DFT results

PET-OMAD-S (machine-learned potential) gives ZnCdO2 in #8 (+2% biaxial strain in the (010) plane, other dimensions held) an energy relative to the unstrained cell of 8.673 meV/atom and a mean in-plane stress, positive in tension of 4.855 GPa.

PBE+D3(BJ) predicts that Bi2Te2Se in #160 (+0.8% uniaxial strain along [1-100]) has an electron effective mass of 0.10 electron masses.